{"compound": "β-Ga2O3", "space_group": "#12", "system": "Si_Ga–Zn_Ga complex, charge 0, on the Ga site with 4 O at 1.84 to 1.87 Å", "method": "r²SCAN", "remark": "such values missed their lab check", "initial-state O 1s binding-energy shift from the perfect crystal (one atom 3.0 Å from the defect's centre, the higher in value of 2 sorts there) [eV]": 0.53, "initial-state O 1s binding-energy shift from the perfect crystal (one atom 3.3 Å from the defect's centre) [eV]": -0.70, "initial-state O 1s binding-energy shift from the perfect crystal (one atom 3.6 Å from the defect's centre) [eV]": 0.00}
{"compound": "alpha-cristobalite SiO2 (101) surface, single silanol coverage 4.9 /nm²", "system": "reaction O-Cu(acac)* + H2 → O-CuH* + Hacac (co-reactant's ligand exchange; following O-H* + Cu(acac)2 → O-Cu(acac)* + Hacac; the grafted Cu is bonded to one O of the surface), 1.63 nm² cell", "method": "ωB97M-V//r2SCAN+rVV10", "remark": "r2SCAN+rVV10 missed its lab check on barriers", "activation barrier (from the adsorbed state) [eV]": 1.32, "transition-state energy (relative to the separated reactants) [eV]": 1.22, "reverse barrier (from the adsorbed products) [eV]": 0.81, "overall barrier (largest rise from any state to a later one, desorption included) [eV]": 1.63}
{"compound": "N_O defect in melt-quenched amorphous InGaZnO4 (quench rate: 270 K/ps)", "system": "at an O site originally bonded to Ga at 1.87 Å, Ga at 1.92 Å, In at 2.18 Å, Zn at 2.22 Å", "method": "r²SCAN", "remark": "a learned potential made the glass; not checked against measurements, and a related check on crystals missed; the RPA puts such levels lower in energy; one site in one model; may include the glass's own relaxation; includes a lasting rearrangement of the glass", "transition level below conduction band (+1/-1) [eV]": 0.56}
{"compound": "amorphous InGaZnO_x (In/Ga/Zn molar ratio 1/2/1)", "system": "Ga atom (bonded to 5 O; 3.79 Å from the defect) at interstitial H (charge -1; as H on metal; nearest metals Zn at 1.6 Å, Zn at 1.8 Å, Zn at 2.9 Å, In at 3.3 Å and Ga at 3.5 Å)", "method": "r²SCAN", "remark": "such values missed their lab check; a learned potential made the glass; usually not the lowest form at this charge; includes a lasting rearrangement of the glass", "quadrupole coupling C_Q of ⁷¹Ga [MHz]": 33.6, "field-gradient asymmetry η": 0.25}